First-principles data

DFT-PBE predicts that RuLaCa$_{2}$O$_{6}$ [R-3] has a cell volume per atom of 14.3 Å^3/atom.

TPSS predicts that Ti$_{2}$ZrN$_{3}$ [C2/m] (+2.4% biaxial strain in the (010) plane, other dimensions held) has a D(E) averaged from about 0.4 eV below to about 0.4 eV above E$_{F}$ of 0.420 states/eV per atom.

HSE06@PBE predicts that barium sulphide [P6$_{3}$/mmc] (+2.4% uniaxial strain along [1-100]) has a calculated bandgap of 3.27 eV. In the lab, unstrained BaS (rock salt, Fm-3m) shows a band gap of 3.8 eV (indirect).

DFT-PBEsol predicts that Sc3GaO6 [R3] (on the lattice of In3GaO6) has an electron band mass of 1.71 mₑ.

PET-OMat-S (machine-learned potential) predicts that HgMoTa$_{2}$ [Fm-3m] has a minimum optical phonon frequency ω$_{min}$ at the Γ point (imaginary modes negative) of 102.5 1/cm.

DFT (r2SCAN) gives MnCoB2 [I-4m2] a D(E) averaged from about 0.2 eV below to about 0.2 eV above E$_{F}$ of 0.468 states/eV per atom, a spin polarisation near the Fermi level of -8.96 % and a maximum atom-resolved spin moment of 2.355 μB.

DFT-PBE predicts that HfZrNbN3 [P3m1] has a cell volume per atom of 11.5 Å^3/atom.

DFT-PBE gives PbTi$_{2}$Ba$_{3}$O$_{9}$ [Cmmm] a ΔE$_{f}$ of -2.62 eV/atom.

GFN1-xTB (tight binding) predicts that Ni8GeSi7 [Pm] (+3.6% uniaxial strain along [001]) (remark: doubtful: it relaxed to a cell whose proportions differ from the given one's by over 8%) has a cell volume per atom of 14.0 Å^3/atom.

r2SCAN+rVV10 predicts that Ag3In3SnSb [Pm] (+1.2% biaxial strain in the (010) plane) (remark: doubtful) has a D(E) averaged from about 0.2 eV below to about 0.2 eV above E$_{F}$ of 0.354 states/eV per atom.

DFT-PBEsol gives InGa3N4 [P63mc] (+2.25% shear strain between [1-100] and [0001]) (remark: without LO-TO splitting) a highest optical phonon frequency at Γ of 661 1/cm.

DFT-PBEsol gives Co4InBi [P-6m2] (at 12 GPa) a unit cell dimension a of 4.213 Å, a cell length c of 5.079 Å, a density ρ of 11.90 g/cc, a ⟨d$_{NN}$⟩ of 2.436 Å, a first-shell Co bond distance (max.) of 2.767 Å and a volume change of -6.998 %.

TPSS predicts that actinium nitride [P6$_{3}$mc] has a cell volume per atom of 25.0 Å^3/atom.

DFT-PBEsol gives luzonite-type In$_{0.75}$Ga$_{0.25}$As [P-43m] (+3% biaxial strain in the (001) plane, other dimensions held) a ⟨d$_{NN}$⟩ of 2.593 Å, a shortest Ga–X distance (X in the first shell) of 2.541 Å and a first-shell Ga bond distance (max.) of 2.541 Å.

vdW-DF-cx gives Sn$_{2}$Fe$_{3}$Cr$_{3}$ [P-6m2] (+2% uniaxial strain along [0001], other dimensions held) a D(E) averaged from about 0.2 eV below to about 0.2 eV above E$_{F}$ of 0.698 states/eV per atom, a spin polarisation near the Fermi level of 16.10 % and a maximum atom-resolved spin moment of 2.225 μB.

PET-OMat-S (machine-learned potential) gives MoTiH [Cm] a cell volume per atom of 11.5 Å^3/atom.

DFT-PBE gives AlAg$_{2}$Co$_{2}$Sb [P3m1] a ΔE$_{f}$ of 0.11 eV/atom.

MEAM (force field) gives NiCoFe [Imm2] (+1% biaxial strain in the (001) plane) an E$_{strain}$ of 2.176 meV per atom and an average in-plane stress (σ$_{xx}$ + σ$_{yy}$)/2 (tensile > 0) of 3.039 GPa.

revPBE gives marcasite FeTe2 [Pnnm] (remark: doubtful: the gap is so narrow that the bands may be crossed or inverted) a calculated direct band gap of 0.609 eV.

PBE0@PBE gives Zn$_{4}$PTe$_{2}$Br [Pmm2] a calculated direct band gap of 2.363 eV.

DFT (LDA) gives WVS₃Se [P3m1] (remark: doubtful: it includes the strain energy of another functional's geometry) a ΔE$_{f}$ of -1.09 eV/atom.

DFT (LDA) gives Ga$_{2}$InAs$_{3}$ [Imm2] a cell volume per atom of 24.2 Å^3/atom.

DFT-PBE gives a sheet of Ga2In2SeTe5 a calculated bandgap of 0.33 eV.

DFT-PBEsol gives magnesium germanium nitride [R3m] (remark: doubtful: the gap is so narrow that the bands may be inverted) an electron band mass of 0.10 mₑ.